First-principles data

At the DFT (PBEsol) level, Ge2S3Sn (space group P-3m1, no. 164) shows a C44 of 66.06 GPa, a Poisson's ratio from the Hill-averaged bulk and shear moduli of 0.234, a longitudinal wave velocity of the polycrystalline aggregate of 5.100 km/s, a transverse acoustic velocity vT in polycrystalline form of 3.004 km/s and a Debye temperature derived from elastic moduli of 362.1 K.
According to DFT (PBEsol), CoFeInTi (space group F-43m, no. 216) (on the lattice of TiFeCoAl) has a C44 of 150.1 GPa, a largest atomic spin magnetic moment of 0.000 μ_B, a Poisson's ratio from the Hill-averaged bulk and shear moduli of 0.314, a longitudinal wave velocity of the polycrystalline aggregate of 7.125 km/s, a transverse acoustic velocity vT in polycrystalline form of 3.708 km/s and a Debye temperature derived from elastic moduli of 542.7 K.
According to PET-OMat-S (machine-learned potential), NiPtCu6 (space group P4/mmm) has a C44 of 89.27 GPa, a Poisson's ratio from the Hill-averaged bulk and shear moduli of 0.345, a longitudinal wave velocity of the polycrystalline aggregate of 4.684 km/s, a transverse acoustic velocity vT in polycrystalline form of 2.280 km/s and a Debye temperature derived from elastic moduli of 331.4 K.
According to MACE-MPA-0 (machine-learned potential), InSbTe2 (space group P4/mmm, no. 123) has a C44 of 7.60 GPa, a Poisson's ratio from the Hill-averaged bulk and shear moduli of 0.321, a longitudinal wave velocity of the polycrystalline aggregate of 2.896 km/s, a transverse acoustic velocity vT in polycrystalline form of 1.486 km/s and a Debye temperature derived from elastic moduli of 156.1 K.
According to SevenNet-l3i5 (machine-learned potential), Cu2In3Ti3 (space group P-62m, no. 189) has a C44 of 41.38 GPa, a Poisson's ratio from the Hill-averaged bulk and shear moduli of 0.343, a longitudinal wave velocity of the polycrystalline aggregate of 4.348 km/s, a transverse acoustic velocity vT in polycrystalline form of 2.126 km/s and a Debye temperature derived from elastic moduli of 272.2 K.
According to DFT (PBEsol), BeHg5Te6 (space group P3m1) has a C44 of 13.19 GPa, a Poisson's ratio from the Hill-averaged bulk and shear moduli of 0.350, a longitudinal wave velocity of the polycrystalline aggregate of 2.876 km/s, a transverse acoustic velocity vT in polycrystalline form of 1.382 km/s and a Debye temperature derived from elastic moduli of 145.1 K.
At the r2SCAN meta-GGA level, ordered HgSe0.5Te0.5 (space group R3m, no. 160) shows a C44 of 11.77 GPa, a Poisson's ratio from the Hill-averaged bulk and shear moduli of 0.363, a longitudinal wave velocity of the polycrystalline aggregate of 2.836 km/s, a transverse acoustic velocity vT in polycrystalline form of 1.316 km/s and a Debye temperature derived from elastic moduli of 138.2 K.
At the DFT (PBEsol) level, Zr4IrRh3As4 (space group P-43m) shows a C44 of 74.61 GPa, a Poisson's ratio from the Hill-averaged bulk and shear moduli of 0.329, a longitudinal wave velocity of the polycrystalline aggregate of 5.360 km/s, a transverse acoustic velocity vT in polycrystalline form of 2.707 km/s and a Debye temperature derived from elastic moduli of 341.9 K.
At the PET-OMat-S (machine-learned potential) level, Cu4Ni3 (space group R3m, no. 160) shows a C44 of 55.61 GPa, a Poisson's ratio from the Hill-averaged bulk and shear moduli of 0.319, a longitudinal wave velocity of the polycrystalline aggregate of 5.383 km/s, a transverse acoustic velocity vT in polycrystalline form of 2.776 km/s and a Debye temperature derived from elastic moduli of 412.6 K.
At the PET-MAD-S 1.6 (machine-learned potential) level, La3N6Ni2 (space group I4/mmm, no. 139) (remark: not the ground state) shows a C44 of 60.14 GPa, a Poisson's ratio from the Hill-averaged bulk and shear moduli of 0.363, a longitudinal wave velocity of the polycrystalline aggregate of 5.461 km/s, a transverse acoustic velocity vT in polycrystalline form of 2.532 km/s and a Debye temperature derived from elastic moduli of 353.4 K.
According to DFT (PBEsol), LiMnNi2 (space group Fm-3m, no. 225) has a C44 of 100.3 GPa, a largest atomic spin magnetic moment of 3.046 μ_B, a Poisson's ratio from the Hill-averaged bulk and shear moduli of 0.296, a longitudinal wave velocity of the polycrystalline aggregate of 5.636 km/s, a transverse acoustic velocity vT in polycrystalline form of 3.035 km/s and a Debye temperature derived from elastic moduli of 454.1 K.
According to SevenNet-0 (machine-learned potential), AuRhSe2 (space group P63/mmc) has a C44 of 9.34 GPa, a Poisson's ratio from the Hill-averaged bulk and shear moduli of 0.418, a longitudinal wave velocity of the polycrystalline aggregate of 3.612 km/s, a transverse acoustic velocity vT in polycrystalline form of 1.356 km/s and a Debye temperature derived from elastic moduli of 160.8 K.